1. hexagonal lanthanum oxide (space group P-3m1), Co-on-La substitution (Co(La)), charge +2, spin 3, about Cs symmetry, nucleus: La with 7 O at 2.32 to 2.69 Å, 5.98 Å from the atom with the most spin: HSE06 (remark: hardly checked against measurements for such a metal; a lower, rearranged state exists; the isotropic part lacks core polarization) principal ¹³⁹La hyperfine value (smallest in size) -4.61 MHz, principal ¹³⁹La hyperfine value (middle in size) -4.61 MHz, principal ¹³⁹La hyperfine value (largest in size) 9.56 MHz